First-principles data

LDA gives Ti4V2CN [P-3m1] a mean atomic volume of 12 Å³ per atom.
MACE-MPA-0 (machine-learned potential) gives PtAgCuAl [Pmmm] (+0.5% uniaxial strain along [010]) a mean atomic volume of 15 Å³ per atom.
PET-MAD-S 1.6 (machine-learned potential) predicts that NaScHf2O6 [Pmm2] (at 3 GPa) has a mean atomic volume of 13 Å³ per atom.
r2SCAN+rVV10 gives monoclinic indium monoselenide (+2.4% biaxial strain in the (001) plane) a mean atomic volume of 27 Å³ per atom.
MACE-MPA-0+D3(BJ) (machine-learned potential) gives WMoS3Te [Imm2] (-2.25% biaxial strain in the (010) plane) a mean atomic volume of 19 Å³ per atom.
PET-OMAD-S (machine-learned potential) predicts that TlAg3Se2 [C2/m] (-0.8% biaxial strain in the (001) plane) has a mean atomic volume of 22 Å³ per atom.
PBEsol predicts that In2GaYN4 [Pm] (-2% uniaxial strain along [001]) has a mean atomic volume of 15 Å³ per atom.
PBE predicts that GeSi2O6 [C2] has a mean atomic volume of 13 Å³ per atom.